| Compound | Space group | Case | Method | Remark | Hole conductivity effective mass (directional harmonic mean) [m₀] |
|---|---|---|---|---|---|
| HfO$_{6}$Sr$_{2}$Zr | I4/m, #87 | +1.6% biaxial strain in the (001) plane, other dimensions held | DFT (PBEsol) | doubtful | 2.109 |